Formula & Space group & Case & Functional & Result \\
\hline
Hf$_6$CuZn$_5$ & Immm, no. 71 & - & hybrid DFT (HSE06) & electronic density of states near the Fermi level (within about 0.4 eV) 0.446 states/eV per atom \\
TiPd$_4$ & I4/m, no. 87 & neutral antisite Ti on the Pd sublattice, calculated in a cell of 30 atoms & HISS & electronic density of states near the Fermi level (within about 0.4 eV) 0.545 states/eV per atom \\
CaLa$_2$Pt$_2$ & P4/mbm, no. 127 & - & r2SCAN+SOC & electronic density of states near the Fermi level (within about 0.4 eV) 0.764 states/eV per atom \\
Ag$_7$Cu & Fm$\bar{3}$m, no. 225 & - & hybrid DFT (HSE06) & electronic density of states near the Fermi level (within about 0.4 eV) 0.226 states/eV per atom \\
Li$_2$NiCuO$_4$ & P2/m, no. 10 & neutral vacant O site (3-fold site), calculated in a cell of 32 atoms & DFT (r2SCAN) & electronic density of states near the Fermi level (within about 0.4 eV) 0.121 states/eV per atom; degree of spin polarisation around E$_F$ -13.65 %; largest atomic spin magnetic moment 0.780 μB \\
HfCrPt$_6$ & P4/mmm, no. 123 & Y atom occupying a Hf lattice site, substitution level 1/4 & DFT (r2SCAN) & electronic density of states near the Fermi level (within about 0.4 eV) 0.846 states/eV per atom; degree of spin polarisation around E$_F$ 41.95 %; total spin moment per cell 12.39 μB; largest atomic spin magnetic moment 3.360 μB \\
Cu3Sn & P63/mmc & Na substituting for Sn, 1 in 6 & DFT (r2SCAN) & electronic density of states near the Fermi level (within about 0.4 eV) 0.262 states/eV per atom \\
Ca$_2$Pd$_4$AgSb$_3$ & P$\bar{4}$m2, no. 115 & In atom occupying a Pd lattice site (site 1 of 3), doped with 25% indium & vdW-DF & electronic density of states near the Fermi level (within about 0.4 eV) 0.383 states/eV per atom \\
Pt$_3$Pd$_{13}$ & Amm2, no. 38 & neutral vacant Pd site (site 7 of 7), calculated in a cell of 32 atoms & HISS & electronic density of states near the Fermi level (within about 0.4 eV) 1.001 states/eV per atom \\
Sc$_6$RuTe$_2$ & P31m, no. 157 & - & rev-vdW-DF2 & electronic density of states near the Fermi level (within about 0.4 eV) 0.981 states/eV per atom \\
Rh$_2$AgSi & P4/mmm, no. 123 & - & optB86b-vdW & electronic density of states near the Fermi level (within about 0.4 eV) 0.493 states/eV per atom \\
Zr2PtNi3Si4 & P-4m2 & neutral Zr-on-Ni antisite (5-fold site), 40-atom cell & r2SCAN+rVV10 & electronic density of states near the Fermi level (within about 0.4 eV) 0.495 states/eV per atom \\
TiWPt$_2$Al$_4$ & Pmm2, no. 25 & Zn atom occupying an Al lattice site (site 2 of 4), substitution level 1/16 & hybrid DFT (HSE06) & electronic density of states near the Fermi level (within about 0.4 eV) 0.375 states/eV per atom \\
CaLa$_2$SbN & P4/mmm, no. 123 & neutral vacant Ca site, calculated in a cell of 30 atoms & DFT (PBEsol) & electronic density of states near the Fermi level (within about 0.4 eV) 0.605 states/eV per atom \\
Mn$_6$Ga$_5$ & P6$_3$/mmc, no. 194 & - & DFT (PBEsol) & electronic density of states near the Fermi level (within about 0.4 eV) 0.743 states/eV per atom; degree of spin polarisation around E$_F$ 20.69 %; largest atomic spin magnetic moment 2.342 μB \\
HfTi$_2$C$_2$N & I4mm, no. 107 & neutral H interstitial, calculated in a cell of 30 atoms & DFT (r2SCAN) & electronic density of states near the Fermi level (within about 0.4 eV) 0.257 states/eV per atom \\
Sn$_5$Ge$_2$Si$_5$ & Pm, no. 6 & Bi atom occupying a Sn lattice site (next to 1 Ge and 3 Sn), substitution level 1/10 & r2SCAN+SOC & electronic density of states near the Fermi level (within about 0.4 eV) 0.185 states/eV per atom \\
FeCo$_2$Ga & Fm$\bar{3}$m, no. 225 & Sn atom occupying a Fe lattice site, substitution level 1/8 & DFT (PBEsol) & electronic density of states near the Fermi level (within about 0.4 eV) 0.487 states/eV per atom; degree of spin polarisation around E$_F$ -3.28 %; total spin moment per cell 36.06 μB; largest atomic spin magnetic moment 2.798 μB \\
Nb$_2$SnReSe$_8$ & Cm, no. 8 & - & rev-vdW-DF2 & electronic density of states near the Fermi level (within about 0.4 eV) 0.421 states/eV per atom \\
Ba$_2$Au$_5$As$_3$ & P$\bar{4}$m2, no. 115 & neutral vacant Au site (site 4 of 4), calculated in a cell of 30 atoms & DFT (r2SCAN) & electronic density of states near the Fermi level (within about 0.4 eV) 0.255 states/eV per atom \\
IrPtSi & F-43m & - & vdW-DF3-opt1 & electronic density of states near the Fermi level (within about 0.4 eV) 0.320 states/eV per atom \\
primitive tetragonal YRh$_4$B$_4$ & - & - & DFT (PBEsol) & electronic density of states near the Fermi level (within about 0.4 eV) 0.415 states/eV per atom \\
TiTa$_2$V$_3$C$_3$ & P3m1, no. 156 & Mn atom occupying a vanadium lattice site (site 1 of 3), substitution level 1/12 & HSEsol & electronic density of states near the Fermi level (within about 0.4 eV) 0.318 states/eV per atom; degree of spin polarisation around E$_F$ -7.83 %; total spin moment per cell 2.221 μB; largest atomic spin magnetic moment 3.304 μB \\
LaCuO$_3$ & Imma, no. 74 & Zn atom occupying a Cu lattice site, substitution level 1/8 & DFT (r2SCAN) & electronic density of states near the Fermi level (within about 0.4 eV) 0.236 states/eV per atom \\